Formula  Symmetry  Functional  Result
Ti-Fe-Ga compound Ti6Fe5Ga  Immm, #71  r2SCAN meta-GGA  calculated band gap 0.00 eV
Rb3K2NaBr6 (rubidium potassium sodium bromide)  C2/m, #12  HSE06 hybrid DFT  calculated Eg (direct) 5.48 eV; calculated band gap including spin-orbit coupling 5.31 eV; calculated minimum vertical band gap in the presence of SOC 5.31 eV
Al2CuIr2MnV2  P-4m2, #115  r2SCAN meta-GGA  V 3d partial density of states at the Fermi level per eV per V atom 0.87; Mn 3d partial density of states at the Fermi level per eV per Mn atom 0.61; Ir 5d partial density of states at the Fermi level per eV per Ir atom 0.23; Cu 3d partial density of states at the Fermi level per eV per Cu atom 0.079; Al 3p partial density of states at the Fermi level per eV per Al atom 0.13
LuBaHO2  P3221, #154  r2SCAN meta-GGA  calculated Eg (direct) 4.49 eV
CaInAlF6 (calcium indium aluminum fluoride)  P312, #149  r2SCAN meta-GGA  calculated band gap 4.39 eV
Sr2YGaS5 (strontium yttrium gallium sulfide)  Cmc21, #36  r2SCAN meta-GGA  me*[100] 0.19 m0; me*[001] 0.51 m0; electron effective mass along [010] 1.4 m0
Ag4ZnF7 (silver zinc fluoride)  C2/m, #12  r2SCAN meta-GGA  fractional change in magnetic moment per fractional change in volume 0.03; K 46.3 GPa
NiY2GeO6  P21/c, #14  r2SCAN+U  modulus of rigidity 90.9 GPa; Young's modulus (Y) 236 GPa; Poisson ratio 0.30; volumetric mass density 6.15 g/cc; K 193 GPa; universal anisotropy index (5G_V/GR + KV/KR − 6) 0.18
RbLiPuO3 (rubidium lithium plutonium oxide)  P21/m, #11  r2SCAN meta-GGA  volume per atom 16.9 Å³/atom
Ba-Ir-In-Sn compound Ba2Ir3InSn4  P-4m2, #115  r2SCAN meta-GGA  Ba 5p electron count per atom (filled states) 6.0; occupied Ba 5p band center relative to the Fermi level -13.30 eV; Ir 5d electron count per atom (filled states) 8.3; occupied Ir 5d band center relative to the Fermi level -2.09 eV; In 5s electron count per atom (filled states) 1.1; occupied In 5s band center relative to the Fermi level -6.22 eV
RbNaTl2Br8 (rubidium sodium thallium bromide)  I-4, #82  r2SCAN+rVV10  calculated minimum vertical band gap in the presence of SOC 1.77 eV
neodymium oxyorthosilicate  P21/c, #14  r2SCAN meta-GGA  elastic stiffness constant C46 11.4 GPa